Compound	Symmetry	System	Functional	Remark	E_surf [J m-2]	experiment
tetragonal FeMn	P4/mmm	(110) surface, 3.4 Å slab	DFT-LDA	doubtful	4.06	-
cubic SnFe3	Fm-3m	(110) surface, 6.3 Å slab	DFT (PBEsol)	-	1.79	-
hafnon (hafnium(IV) silicate)	-	(110) surface, 9.3 Å slab	r²SCAN+D3(BJ)-ATM	-	1.65	-
monoclinic VHfO4	P2_1	(001) surface, 5.0 Å slab	PET-OMat-S+D3(BJ) (machine-learned potential)	-	2.66	-
gallium(III) antimonide-I	-	(110) surface, 8.6 Å slab	LAK	doubtful: it includes the strain energy of another functional's geometry	0.53	-
monoclinic Zn4S2SeTe	Cm	(010) surface, 8.1 Å slab	DFT-LDA	doubtful: it includes the strain energy of another functional's geometry	0.47	-
tetragonal AlZn2Mn3	P4/mmm	(110) surface, 3.9 Å slab	DFT (PBE)	-	1.61	-
monoclinic Co3PtPd2O6	C2/m	(100) surface, 19.0 Å slab	PET-MAD-S 1.6 (machine-learned potential)	-	2.66	-
orthorhombic ZrO2 (zirconium oxide)	Pca2_1	(100) surface, 5.3 Å slab	rigid-ion Morse (force field)	-	2.42	ZrO2 (monoclinic, P21/c): mean surface energy = 1.9 J/m² (surface enthalpy, derived from calorimetric data)
orthorhombic KRbS3	Cmc2_1	(100) surface, 7.4 Å slab	DFT (PBEsol)	-	0.26	-
orthorhombic NiSi (nickel monosilicide)	Pmmn	(010) surface, 6.5 Å slab	LDA (VWN)	doubtful: it includes the strain energy of another functional's geometry	2.03	-
orthorhombic NbTaAsP	Imm2	(010) surface, 5.1 Å slab	DFT (PBEsol)	doubtful: it includes the strain energy of another functional's geometry	2.81	-
GaAs	R-3m	(0001) surface, 13.3 Å film	WC	doubtful: it includes the strain energy of another functional's geometry	1.20	GaAs (zinc-blende, F-43m): surface energy = 0.86 J/m² ((110) face)
Sc2O3	R3m	(11-20) surface, 5.1 Å film	SevenNet-l3i5+D3(BJ) (machine-learned potential)	-	1.29	-
tetragonal In3Mg	I4/mmm	(100) surface, 6.9 Å slab	r2SCAN meta-GGA	-	0.52	-
rhombohedral Al3BAs4	R3m	(11-20) surface, 5.8 Å slab	DFT-LDA	-	0.72	-
monoclinic HfZrO4 (hafnium zirconate)	P2_1	(100) surface, 5.0 Å slab	DFT (PBEsol)	-	1.58	-
ScAuGe	P63mc	(11-20) surface, 8.6 Å film	r²SCAN+SOC	doubtful: it includes the strain energy of another functional's geometry	1.43	-
Bi4PO4Cl	C2/m	(010) surface, 3.9 Å film	SevenNet-l3i5 (machine-learned potential)	-	0.33	-
monoclinic SnHfS4	Pc	(010) surface, 18.9 Å slab	DFT (PBEsol)	-	0.54	-
face-centered cubic platinum	-	(111) surface, 11.4 Å slab	DFT (PBE)	doubtful: it includes the strain energy of another functional's geometry	1.45	Pt (Fm-3m): mean surface energy = 2.28 J/m² (at the melting point)
Ni	Fm-3m	(001) surface, 15.8 Å film	MEAM (force field)	-	1.94	Ni (Fm-3m): mean surface energy = 2.28 J/m² (solid-vapor surface)
tetragonal Al3Ru2	I4/mmm	(001) surface, 14.4 Å slab	DFT (PBEsol)	doubtful: it includes the strain energy of another functional's geometry	1.47	-
Ni3Bi4	C2/m	(001) surface, 5.4 Å film	DFT (PBEsol)	-	0.32	-
gamma-TiAl	P4/mmm	(110) surface, 8.0 Å film	DFT (PBEsol)	doubtful: it includes the strain energy of another functional's geometry	1.84	-
orthorhombic TiZrSi2	Pmc2_1	(010) surface, 10.4 Å slab	DFT (PBEsol)	doubtful: it includes the strain energy of another functional's geometry	2.63	-
β-trigermanium tetranitride	P6_3/m	(0001) surface, 6.2 Å slab	DFT-LDA	doubtful: it includes the strain energy of another functional's geometry	2.23	-
rock-salt RbBr	Fm-3m	(110) surface, 12.4 Å film	DFT (PBE)	-	0.19	-
AlN	F-43m	(110) surface, 12.4 Å film	SevenNet-l3i5+D3(BJ) (machine-learned potential)	-	2.73	-
tetragonal Al2NiRu	P4/mmm	(110) surface, 10.5 Å slab	DFT (PBEsol)	-	2.21	-
beta-trisilicon tetranitride	P6_3/m	(0001) surface, 5.8 Å slab	SevenNet-l3i5 (machine-learned potential)	-	2.62	Si3N4 (phase not stated): mean surface energy = 1.8 J/m² (clean powder)
TiNbO4	Cmmm	(100) surface, 6.7 Å film	DFT (PBE)	-	0.46	-